{"compound": "MgNi3", "space_group": "No. 194", "system": "(0001) facet, 8.2-Å-thick slab", "method": "hybrid DFT (HSE06)", "calculated band gap [eV]": 0.00}
{"compound": "Au2AgZn", "space_group": "No. 123", "system": "(110) facet, 8.5-Å-thick slab", "method": "hybrid DFT (HSE06)", "density of states within about 0.2 eV of the Fermi level [states/eV per atom]": 0.226}
{"compound": "KZnP", "space_group": "P63/mmc", "method": "BEEF-vdW", "remark": "doubtful: it includes the strain energy of another functional's geometry", "energy of formation [eV/atom]": -0.49}
{"compound": "Ru3Rh", "space_group": "No. 187", "method": "hybrid DFT (HSE06)", "energy of formation [eV/atom]": 0.01}
{"compound": "LaAu3In4", "space_group": "No. 123", "system": "neutral In monovacancy (V_In), vs. pure elements, 32 atoms/cell", "method": "DFT-PBEsol", "defect formation energy [eV]": 1.41}
{"compound": "Rb4SbAsSn2H2", "space_group": "Pm", "method": "DFT (r2SCAN)", "energy of formation [eV/atom]": -0.42}
{"compound": "YPt2Ga", "space_group": "No. 194", "system": "(11-20) facet, 10.8-Å-thick slab", "method": "DFT-PBEsol", "surface energy [J/m2]": 1.49}
{"compound": "ordered Ta7W0.5Mo0.5", "space_group": "No. 123", "method": "r2SCAN+D3(BJ)-ATM", "density of states within about 0.4 eV of the Fermi level [states/eV per atom]": 1.156}
{"compound": "cubic BaFeO3", "space_group": "No. 221", "system": "substitutional Cu impurity at the Fe site (Cu_Fe), site fraction 1/7", "method": "DFT (r2SCAN)", "remark": "doubtful", "mean distance from the doped site to its 6 nearest neighbours [Å]": 2.090}
{"compound": "ordered Hg0.8Zn0.2Se0.4Te0.6", "space_group": "No. 160", "system": "(11-20) facet, 6.6-Å-thick slab", "method": "HISS", "calculated band gap [eV]": 1.80}
{"compound": "Y2Ni2Ga", "space_group": "No. 71", "system": "(010) facet, 5.3-Å-thick slab", "method": "hybrid DFT (HSE06)", "calculated band gap [eV]": 0.00}
{"compound": "Y2Ir3Ga", "space_group": "No. 166", "system": "neutral Ga-on-Ir antisite (Ga_Ir), vs. pure elements, 24 atoms/cell", "method": "r2SCAN+D3(BJ)-ATM", "defect formation energy [eV]": 0.39}
{"compound": "Pt8Al", "system": "(100)-oriented film, around 8 Å thick, {110} surface in the parent cubic setting", "method": "DFT-PBEsol", "lattice constant a [Å]": 3.896, "lattice constant b [Å]": 8.272, "mean distance to the nearest neighbour [Å]": 2.662, "height between the outermost atoms [Å]": 6.745}
{"compound": "Ge5Si", "space_group": "C2/m", "system": "(110) surface, 7.6 Å film, hydrogen-capped", "method": "DFT-PBEsol", "surface energy relative to the bulk and H2 molecules [J/m²]": 0.369}
{"compound": "ordered ScSbSe1.5Te1.5", "space_group": "No. 8", "method": "HSEsol+SOC", "calculated band gap [eV]": 0.71}
{"compound": "TiSi2C3", "space_group": "No. 8", "system": "substitutional Bi impurity at the Si site (Bi_Si) (site 1 of 4), site fraction 1/16", "method": "DFT-PBEsol", "substitution energy [eV]": 4.47}
{"compound": "FrTl3I4", "space_group": "No. 65", "system": "neutral Tl-on-I antisite (Tl_I) (next to 1 Fr and 5 Tl), cell size N_atoms = 32", "method": "BEEF-vdW", "net spin moment of the cell [μB]": 2.002}
{"compound": "Zr2CoGa", "space_group": "No. 11", "system": "(110) facet, 9.1-Å-thick slab", "method": "MVS", "work function [eV]": 4.57}
{"compound": "Te2O3ClF", "space_group": "P1", "method": "SevenNet-0+D3(BJ) (machine-learned potential)", "elastic Debye temperature [K]": 190.4}
{"compound": "SrCaMg4Al4N8", "space_group": "P1", "method": "DFT (r2SCAN)", "energy of formation [eV/atom]": -1.32}
{"compound": "Au5Cu7", "space_group": "No. 12", "system": "neutral Cu monovacancy (V_Cu) (site 4 of 4), Au-rich limit, 36-atom supercell", "method": "DFT-PBEsol", "defect formation energy [eV]": 0.83}
{"compound": "Pd2InAl", "space_group": "P4/mmm", "method": "r2SCAN+SOC", "remark": "doubtful: it includes the strain energy of another functional's geometry", "energy of formation [eV/atom]": -0.73}
{"compound": "TaNb7N5", "space_group": "No. 38", "system": "neutral H interstitial (H_i), cell size N_atoms = 26", "method": "r2SCAN+SOC", "density of states within about 0.4 eV of the Fermi level [states/eV per atom]": 0.514}
{"compound": "CaSn3Se4", "space_group": "No. 65", "system": "neutral Sn-on-Se antisite (Sn_Se) (next to 1 Ca and 5 Sn), cell size N_atoms = 32", "method": "DFT-PBEsol", "calculated gap between filled and empty levels [eV]": 0.000}
{"compound": "V3Mo4", "space_group": "R-3", "system": "Re substituting for Mo (next to 2 Mo and 6 V), 1 in 16", "method": "hybrid DFT (HSE06)", "density of states within about 0.4 eV of the Fermi level [states/eV per atom]": 0.525}
{"compound": "BaFeTeO6", "space_group": "No. 149", "system": "(11-20) facet, 5.1-Å-thick slab", "method": "DFT (r2SCAN)", "remark": "doubtful", "calculated band gap [eV]": 1.66}
{"compound": "CaAl2S4", "space_group": "No. 97", "system": "substitutional Ba impurity at the Ca site (Ba_Ca), site fraction 1/4", "method": "DFT (r2SCAN)", "lattice constant a [Å]": 7.388, "lattice constant c [Å]": 5.877, "mean distance from the doped site to its 8 nearest neighbours [Å]": 3.228, "change in volume per atom [%]": 4.116}
{"compound": "Li2AcBS4", "space_group": "No. 121", "system": "substitutional La impurity at the Ac site (La_Ac), site fraction 1/4", "method": "M06-2X", "calculated widest gap near the Fermi level [eV]": 5.141, "calculated gap between filled and empty levels [eV]": 5.141}
{"compound": "AuAg2SiSe4", "space_group": "No. 121", "system": "substitutional Al impurity at the Si site (Al_Si), site fraction 1/4", "method": "SG4", "density of states within about 0.4 eV of the Fermi level [states/eV per atom]": 0.498}
{"compound": "Mg2InN", "space_group": "R-3m", "system": "neutral Mg vacancy, 28-atom cell", "method": "SCAN", "remark": "doubtful", "density of states within about 0.4 eV of the Fermi level [states/eV per atom]": 0.234}
{"compound": "CaCu2O3", "space_group": "Pmmn", "system": "(100) surface, 4.1 Å film", "method": "hybrid DFT (HSE06)", "remark": "doubtful: this k-mesh is coarse for a metal", "ionization energy [eV]": 5.28}
{"compound": "Ni2InSnBi2", "space_group": "No. 132", "method": "BEEF-vdW", "remark": "doubtful: it includes the strain energy of another functional's geometry", "energy of mixing from Ni2InSn3 and Ni2InBi3 in the P42/mcm structure [meV/atom]": 15.61}